Computed values

Formula  System  Theory  Wiberg bond order from Ni to the ligand's O  Wiberg bond order from Ni to hydroxide  Lowest Wiberg bond order from Ni to water  Highest Wiberg bond order from Ni to water
neutral complex [Ni(H3SiO4)(OH)(H2O)4] in water  octahedral, triplet, ligand bound by 1 O, protonated at O ×3; ligand, in any protonation state: silicate  ωB97M-V/SMD//B3LYP-D4 with no outer waters  0.21  0.25  0.13  0.15